InGaS2, sheet | PBE0@PBE (remark: doubtful) | IP: 7.07 eV
monoclinic MoReS2Se2 (Cm), -2.4% uniaxial strain along [010], other dimensions held | LDA | computed electronic band gap: 0.00 eV
fergusonite NbO4Y (C2/c), +0.75% uniaxial strain along [001] | vdW-DF (remark: doubtful: this method may have relaxed the cell to another structure than the given one) | electron effective mass: 2.70 m_0
tetragonal Al2CuNi2Ru (P-4m2), at 5 GPa | GGA-PBEsol | relative volume variation: -3.289 %
TiMo (C2/m), +0.75% uniaxial strain along [001] | EAM (force field) | volume per atom: 16.5 Å³ per atom
HfCSe4 (C2/m) | GGA-PBEsol | wavenumber of the lowest-lying optical phonon at the Brillouin zone centre (negative if imaginary): -113.9 cm⁻¹
Ta2Mo2O11 (R-3m), +1.5% uniaxial strain along [11-20] | LDA | computed electronic band gap: 2.39 eV
tetragonal Bi2PbTe4 (I-4m2), at 3 GPa | r²SCAN | volume per atom: 34.1 Å³ per atom